DFT results

At the DFT-r2SCAN level, PaCrAl (C2/m) shows an average volume per atom of 18.6 A^3/atom.